Calculated properties

NOF3 [R3m]; BSE on r2SCAN; O K-edge linear dichroism 6.81 Mb; BSE core-exciton binding energy of the first O K-edge peak 5.2 eV
cubic Li₃Bi₃Te₂O₁₂ [Ia3̄d, cubic]; DFT-r2SCAN; volume 12 Å^3/atom
monoclinic arsenic triselenide [C2/m, monoclinic]; strained cells' levels (r2SCAN, without spin-orbit coupling); hole deformation potential 2.3 eV
orthorhombic CoBeAl₃ [Cmcm, orthorhombic]; DFT-r2SCAN; volume 13 Å^3/atom